According to r2SCAN+rVV10, without spin-orbit coupling, over all directions, cubic CABB has an electron effective mass m* of 0.30 m₀.
According to HSE06 with spin-orbit coupling where it matters, over all directions, lithium orthovanadate (Pmn2$_{1}$) (carriers: both) has an electron effective mass m* of 16.08 m₀.